Si(100)-(2×1), with one H on each dimer atom, etch step (*Si)2(*SiH)SiH + H(g) → (*Si)(*SiH)SiH2 + *Si (H• breaking the Si-Si back bond; doped with As; As in place of a subsurface Si, two bonds from the site), 1.18 nm² cell / r2SCAN+rVV10 (remark: for very heavy doping, and the dopant's effect is uncertain by about 0.1 eV) / dipole change Δμ per cell along the outward surface normal (adsorbed-product state minus starting surface) -0.22 e Å